Calculated properties

When Cl on O's site in Si2ON2 in Cmc21 is calculated with hybrid DFT (HSE06) (remark: the carriers may be the host's own; the host's gap may be too narrow; this method missed its lab check), the trap level E$_{t}$ − E$_{v}$ (+1/-1) is 4.04 eV and the trap depth E$_{c}$ − E$_{t}$ (+1/-1) is 2.55 eV.
When the reaction [S]* + Hf(NMe2)4 → NMe2* + [S]Hf(NMe2)3* (Hf(NMe2)4 = tetrakis(dimethylamido)hafnium) at a full inhibitor layer of benzenethiol (bound by PhSH → C6H5* + S* + ½ H2; 1.9 per nm²) on clean ruthenium (0001) surface (A = 1.57 nm² per cell) is calculated with optB88-vdW//r2SCAN+rVV10 (remark: not checked against measurements; from a constrained structure, not a true saddle), the energy of the transition state with respect to the separated reactants is 0.40 eV and the activation barrier from the adsorbed state is 1.42 eV.
When a Ga atom (neighbours O at 1.82, 1.85, 1.86 and 1.91 Å; nearest metal In at 3.04 Å; 2.4 Å from the defect) at interstitial H (charge 0; as H on metal; nearest metals Zn at 1.7 Å, Ga at 2.4 Å, Zn at 2.5 Å, Ga at 2.8 Å and In at 3.0 Å) in InGaZnO$_{4}$ (amorphous, quench rate = 270 K/ps) is calculated with DFT (r2SCAN) (remark: a learned potential made the glass; the structure isn't a minimum in HSE06; this form is never the stable one in HSE06), the atomic s spin population ρ$_{s}$ in the PAW sphere is -0.003 electrons, the p-electron spin moment of the atom within its PAW sphere is -0.003 electrons and the d component of the site-projected spin magnetisation (PAW sphere) is 0.002 electrons.
When an In atom (bonded to 5 O; 3.03 Å from the defect) at interstitial H (charge +1; as a hydroxyl; nearest metals In at 2.6 Å, In at 2.7 Å, In at 2.8 Å, Ga at 2.8 Å and In at 3.0 Å) in a-InGaZnO (In:Ga:Zn = 3:1:1) is calculated with HSE06 on r2SCAN geometries (remark: such values missed their lab check, which had only other elements; a learned potential made the glass), the ¹¹⁵In nuclear quadrupole coupling constant (C_Q) is -197 MHz.
When the reaction Ti(NMe2)4 → Ti(NMe2)3* + NMe2* (with further changes of bonds; Ti(NMe2)4 = tetrakis(dimethylamido)titanium) on native copper oxide modeled as Cu$_{2}$O(100) with 5.6 bridging OH nm⁻² (A = 1.43 nm² per cell) is calculated with optB88-vdW//r2SCAN+rVV10 (remark: not checked against measurements; other bonds change too), the energy change of reaction from isolated reactants to adsorbed products is -2.05 eV.
We ran rev-vdW-DF2 on C–C bond cleavage (C2* → 2 C*) on the Al-terminated (100) surface of RuAl and found that its TS bond distance of the cleaving C–C bond is 2.22 Å, its imaginary frequency of the transition state (magnitude, rigid slab) is 328 cm-1, its Bader charge on the adsorbate in the transition state (net) is -3.30 e and its zero-point energy correction to the forward activation energy is -0.04 eV.
We ran B2GP-PLYP-D3(BJ)//ωB97X-D3(BJ) on the electron-induced dipolar dissociation of gaseous CF₃OCHF₂ into F⁻ and CF₃OCHF⁺ (parent molecule: difluoromethyl trifluoromethyl ether) (remark: not checked against measurements) and found that its thermochemical threshold at 0 K is 9.69 eV.
When the aqueous cleavage of the Si-O bond of Si(CH3)3-OSi(OH)3 (a cluster model of a silylated oxide or low-k film) by H3PO4 (3 further explicit waters, etchant at 1 mol/L, direct path with no adduct) is calculated with LC-ωPBE-D3(BJ)/SMD//B3LYP-D4 (remark: this method missed its lab check), the ΔG‡(25 °C, largest rise from reactants or any earlier minimum) is 106.0 kJ mol⁻¹ and the lg(k/s⁻¹) per bond from Eyring theory at 25 °C and c(etchant) = 1 mol/L is -5.8.
When the reaction CH3N(CH2)CHCN(CH3)CH3* → CH3N(CH)CHCN(CH3)CH3* + H* on Co(0001) is calculated with optB88-vdW//rev-vdW-DF2 (remark: the same calculation in rev-vdW-DF2 missed its lab check), the activation energy from the adsorbed reactant is 0.58 eV.
We ran HISS on silicon dangling bond backed by one germanium, one oxygen and one silicon atom near the interface of HfO$_{2}$/SiO$_{2}$ on Si$_{0.5}$Ge$_{0.5}$(001) strained to the silicon lattice (0.7 Å into the Si0.5Ge0.5 from interface 1, the upper (001) face of Si0.5Ge0.5 against SiO2, total charge 0, reaction: Si• + H2O → Si-OH + H) (remark: one path at one site in one model; the released atom ends up bonded, not free; not checked against measurements) and found that its E$_{TS}$ relative to neutral DB + H$_{2}$O(g) is 0.66 eV.
When a surface O atom (bonded to Hf, and to Hf of the adsorbate; level with the adsorbate-free surface's top heavy atom) beside the adsorbed product of the step O-H* + (O)2Hf(C5H5)(NMe2)* → (O)3Hf(C5H5)* + HNMe2 (earlier: HfCp(NMe2)3 binds at O-H and loses NMe2 as HNMe2, then the grafted group loses NMe2 as HNMe2 to another O-H) on ($\bar{1}$11)-oriented monoclinic HfO$_{2}$ after surface hydroxylation (2.3 × 10¹⁴ terminal and 2.3 × 10¹⁴ bridging OH groups/cm²) (adsorbate coverage of 0.76 per nm²) is calculated with r2SCAN on r2SCAN+rVV10 geometries (remark: the product may have lower forms), the ground-state partial charge on O from Bader analysis is -1.22 e and the final-state Bader charge of O, including the core-hole charge is -0.73 e.
We ran DD-PBE0 on an O vacancy in amorphous In-Zn oxide (In:Zn = 1:5) (mean over samples) (remark: a learned potential made the glass; not checked against measurements; some of its traps are shallow in r2SCAN, and may ionise in a larger cell) and found that its thermodynamic (+2/0) level measured downwards from the conduction band minimum, with the site optimized separately for each charge state is -0.02 eV.